Computed values

[r2SCAN] monoclinic lutetium monosilicate (Lu2SiO5) in P2_1/c, No. 14, Ni incorporated on the Si sublattice (Ni_Si), 1 out of 4: net spin moment of the cell = 2 μB, largest spin moment on one atom = 1.220 μB
[r2SCAN] cubic BiSb3Y4 in Pm-3m, No. 221, neutral Y vacancy (V_Y) (next to 6 Sb), 32 atoms/cell: mean outward shift of the defect site's first shell of neighbours = 0.003 Å, largest shift of a host atom = 0.036 Å
[ωB97X] monoclinic CGe4Si2Sn3 in C2, No. 5: computed band gap = 4.54 eV
[SCAN0] monoclinic Ge4SSe6Sn4Te in Pm, No. 6: computed band gap = 1.03 eV
[HSE06] monoclinic Cu2S3Si, vanadium incorporated on the Si sublattice, dopant: V, 25% (remark: doubtful): lattice constant b = 11.23 Å, change in volume per atom = 0.945 %
[MACE-MPA-0 (machine-learned potential)] rhombohedral CoIr2Pt in R3m, No. 160: energy of formation = 0.03 eV per atom
[MACE-MPA-0 (machine-learned potential)] cubic AuCa2Ga in Fm-3m, No. 225: bulk modulus = 40 GPa
[HSE06] Sc3PdGa2 in P4/mmm, (101) surface, 9.4 Å film: density of states within about 0.2 eV of the Fermi level = 0.486 states/eV per atom
[r2SCAN] delafossite silver indium oxide in R-3m, No. 166, Cr incorporated on the Ag sublattice (Cr_Ag), dopant: Cr, 14.3%: net spin moment of the cell = 4.926 μB
[LDA] rhombohedral Ca2LaN2 in R-3m, No. 166, neutral Ca vacancy (V_Ca), 35-atom supercell, referenced to the pure elements (remark: doubtful: it includes the strain energy of another functional's geometry): defect formation energy = 2.70 eV
[AM05] (110)-oriented cubic CuPtSb surface in F-43m, No. 216, film 8.6 angstroms in thickness: work function = 4.72 eV
[r2SCAN+D3(BJ)] trigonal CoMn2O6 in P-31m, No. 162: volume = 10.4 Å³ per atom
[HSE06] Ge7Si in P21/m, neutral Si vacancy, 64-atom cell, Ge-rich (remark: doubtful: it includes the strain energy of another functional's geometry): defect formation energy = 3.24 eV
[PBEsol] HfFe4Ge6 in I-42m, Ta substituting for Hf, 1 in 4: computed widest gap near the Fermi level = 0.261 eV, computed gap between filled and empty levels = 0.000 eV
[PBEsol] monoclinic C2Ge3SiSn2 in Pm, No. 6: density of states within about 0.4 eV of the Fermi level = 0.244 states/eV per atom
[LDA] (010)-oriented orthorhombic Rh2Ta surface in Cmmm, No. 65, film 6.0 angstroms in thickness: density of states within about 0.2 eV of the Fermi level = 0.639 states/eV per atom
[r2SCAN] tetragonal ordered Ta0.75Nb0.25Ru in P4/mmm, No. 123, Ni incorporated on the Ru sublattice (Ni_Ru) (site 1 of 4), dopant: Ni, 6.25%: density of states within about 0.4 eV of the Fermi level = 0.770 states/eV per atom
[HSE06] monoclinic Ag5Al6 in C2/m, No. 12, Ge incorporated on the Al sublattice (Ge_Al) (next to 2 Ag and 10 Al), 1 out of 18 (remark: doubtful: it includes the strain energy of another functional's geometry): substitution energy = 0.45 eV
[rev-vdW-DF2] (10-10)-oriented hexagonal IrPZr surface in P-62m, No. 189, film 16.6 angstroms in thickness (remark: doubtful: it includes the strain energy of another functional's geometry): surface energy = 2.38 J/m²
[r2SCAN] (0001)-oriented hexagonal Nb3Se4 surface in P6_3/m, No. 176, film 5.1 angstroms in thickness: density of states within about 0.2 eV of the Fermi level = 0.463 states/eV per atom
[r2SCAN+rVV10] monoclinic potassium metatantalate (KTaO3) in C2/c, No. 15, neutral Ta vacancy (V_Ta) (6-fold site), 40 atoms/cell: net spin moment of the cell = 1 μB, largest spin moment on one atom = 0.193 μB
[mBEEF] stannite-type CuInMn2Se4, Cr incorporated on the Mn sublattice (Cr_Mn), 1 out of 8: net spin moment of the cell = 1 μB, largest spin moment on one atom = 4.375 μB
[HSE06] (110)-oriented tetragonal Ga2Mg surface in I4/mmm, No. 139, film 8.6 angstroms in thickness (remark: doubtful): work function = 3.81 eV
[HSE06] trigonal AcMgO6Re in P312, No. 149 (remark: doubtful: it includes the strain energy of another functional's geometry): energy of formation = -2.41 eV per atom